Calculated properties

Crystal & Symmetry & Method & Total magnetic moment per atom [μB per atom] \\
\hline
Li3TaTe4 (lithium tantalum telluride) & I-42m & r2SCAN meta-GGA & 0.0 \\
intermetallic Li3InBi2 & I-42d & r2SCAN+rVV10 & 0.0 \\
TlBiHf2(BO3)4 & R-3 & r2SCAN meta-GGA & 0.0 \\
AgInGeTe4 & I-4 & r2SCAN meta-GGA & 0.0 \\